First-principles data

DFT-PBEsol run on hexagonal TiB₂, ruthenium substitutional on titanium, 1 in 8 finished: density of states within about 0.4 eV of the Fermi level = 0.249 states/eV per atom
DFT-r2SCAN run on Y-Ru-Au compound Y₃Ru₂Au [P4/mmm], (1 1 0)-oriented surface, 7.2 Å film finished: mean distance to the nearest neighbour = 2.891 Å, distance between the film's outermost nuclei = 4.951 Å, shortest distance between two atoms = 2.774 Å
DFT-r2SCAN run on As4 Ga4 In1 N1(0 1 0) surface [Cm], 3.9 Å film finished: mean distance to the nearest neighbour = 2.207 Å, distance between the film's outermost nuclei = 3.347 Å, shortest distance between two atoms = 1.855 Å
DFT-r2SCAN run on Pd-Ni-Zn compound Pd₂NiZn [P4/mmm] finished: density of states within about 0.4 eV of the Fermi level = 0.875 states/eV per atom
HSE06+D3 run on At4 Mg1 Sn1 [C2/m], nanosheet, 1 layer finished: mean distance to the nearest neighbour = 3.077 Å, height between the outermost atoms = 3.711 Å, lattice constant a = 4.407 Å, lattice constant b = 7.787 Å
DFT-r2SCAN run on Zr-Sc-Pb compound Zr₇ScPb₈ [Cm] finished: density of states within about 0.4 eV of the Fermi level = 0.431 states/eV per atom, energy of mixing from ScPb and ZrPb in the Pnma structure = -2.463 meV/atom
HSE12s run on V3B2 [P4/mbm], F substituting for B, 1 in 12 finished: density of states within about 0.4 eV of the Fermi level = 0.272 states/eV per atom
DFT-PBEsol run on YSi₂ (yttrium silicide) [P6/mmm], zinc substitutional on silicon, 1 in 16 finished: density of states within about 0.4 eV of the Fermi level = 0.483 states/eV per atom